Computed values

Crystal & Space group & System & expt. & Functional & Remark & Result \\
\hline
C49 HfSi2 & Cmcm & (001) surface, 9.1 Å film & HfSi2 (Cmcm): work function = 4.51 eV (298 K) & GGA-PBE & - & vacuum work function 4.4 eV \\
RhSn & P213 & (001) surface, 10.2 Å film & - & PW91 & doubtful: it includes the strain energy of another functional's geometry & E$_{surf}$ 0.9 J/m2 \\
(11-20) distrontium nitride surface & R-3m, no. 166 & thickness t = 7.6 Å & - & GGA-PBEsol & - & EA 2.1 eV \\
Al2Cu & P-3m1 & (10-10) surface, 5.0 Å film & - & GGA-PBEsol & - & density of states within about 0.2 eV of the Fermi energy 0.457 states/eV per atom \\
In2TeSe & Cm & sheet, 1 layer & - & HSE06@PBE & doubtful & EA 4.0 eV \\
Ga$_{3}$Al$_{2}$As$_{4}$Sb & Cm, no. 8 & substitutional Ge on the Ga site (site 3 of 3), 1/9 substitution & - & r²SCAN & doubtful: it includes the strain energy of another functional's geometry & substitutional energy 1.4 eV \\
Ga$_{2}$PBi & R3m, no. 160 & - & - & GGA-PBE & - & density of states within about 0.2 eV of the Fermi energy 0.170 states/eV per atom; average Fermi velocity 4.459 10⁵ m/s \\
Ga$_{2}$TeSe & - & sheet, with +0.5% equibiaxial strain applied in the sheet plane & - & LAK & doubtful & VBM depth below vacuum 5.9 eV \\
MoWSe4 & P-6m2 & neutral W vacancy, 24-atom cell, from the pure elements & - & rev-vdW-DF2 & - & energy of formation 4.6 eV \\
zinc-blende CdS & F-43m & neutral S-on-Cd antisite, 32-atom cell & - & GGA-PBEsol & doubtful & greatest distance moved by any host atom 0.141 Å \\
TiCoNiAl & P4mm & (110) surface, 6.2 Å film & - & GGA-PBE & - & density of states within about 0.2 eV of the Fermi energy 0.698 states/eV per atom \\
orthorhombic lithium magnesium nitride & - & neutral antisite Mg on the Li sublattice, 24-atom host supercell, chemical potentials taken from the elemental phases & - & LDA & doubtful: it includes the strain energy of another functional's geometry & energy of formation 1.8 eV \\
GaAlSe$_{3}$ & Cm, no. 8 & - & - & PET-MAD-S 1.6+D3(BJ) (machine-learned potential) & - & bulk elastic modulus 59 GPa \\
LaRhGe$_{3}$ & I4mm, no. 107 & - & - & GGA-PBE & - & mean atomic volume 20 Å³/atom \\
(110) lithium metagermanate surface & Cmc2$_{1}$, no. 36 & thickness t = 9.5 Å & - & GGA-PBEsol & - & E$_{surf}$ 0.9 J/m2 \\
ZrV$_{2}$O$_{6}$H$_{2}$ & P-3m1, no. 164 & - & - & PBE+D3(BJ) & - & mean atomic volume 15 Å³/atom \\
(100) WRuO$_{4}$ surface & P-42$_{1}$m, no. 113 & thickness t = 7.1 Å & - & GGA-PBE & - & VBM depth below vacuum 5.7 eV \\
ZnCdO$_{2}$ & P4/mmm, no. 123 & - & - & LDA & - & density of states within about 0.4 eV of the Fermi energy 0.130 states/eV per atom; shear modulus (VRH average) 68.33 GPa; Hill Young's modulus E$_{H}$ 182.3 GPa; energy of mixing ΔE$_{mix}$ (reference states: CdO and ZnO, both in space group Fm-3m) 122.7 meV/atom; Poisson's ratio (Hill) 0.334; longitudinal acoustic velocity (polycrystalline average) 5.925 km s⁻¹ \\
α-chromium sesquioxide & - & neutral O self-interstitial, Cr-rich limit, 40-atom supercell & - & GGA-PBEsol & - & energy of formation 6.3 eV \\
(110) zinc-blende cadmium(II) telluride surface & F-43m, no. 216 & thickness t = 13.9 Å & bulk CdTe (zincblende, F-43m): band gap = 1.49 eV (298 K, direct) & revPBE & - & calculated bandgap 1.4 eV \\
(001) iridium(IV) oxide surface & P4$_{2}$/mnm, no. 136 & thickness t = 7.9 Å & - & GGA-PBEsol & - & vacuum work function 5.1 eV \\
HfZr$_{3}$O$_{8}$ & I-42m, no. 121 & - & - & GGA-PBEsol & doubtful & directional harmonic mean hole mass ⟨1/m$_{h}$*⟩⁻¹ 1.567 m_0 \\
WGeSi & Cmcm & - & - & vdW-DF-cx & - & density of states within about 0.4 eV of the Fermi energy 0.197 states/eV per atom \\
YAl$_{3}$N$_{4}$ & C2/m, no. 12 & substitutional Ti on the Al site (6-fold site), 1/12 substitution & - & GGA-PBE & doubtful: the moment doesn't fit the electron count, so bands are partly filled on this k-mesh & net spin magnetization integrated over the cell 0.725 Bohr magnetons; highest spin magnetic moment among all atomic sites 0.437 Bohr magnetons \\